DFT results

| formula | system | method | remark | transition level above valence band of 4H-SiC (+1/0) [eV] |
|---|---|---|---|---|
| C dangling bond (backed by three C, a C on a Si site of the top layer) with added NH2 near the interface of SiO2 on the polar faces of 4H-SiC (model 4) | 1.1 Å into the 4H-SiC from its (0001) silicon-face interface with SiO2 (interface 1) | HSE06 hybrid DFT | one site in one model; a lower structure may be missing; the defect moves or rebonds away from this site; its depth differs with its charge; this method missed its lab check | 0.58 |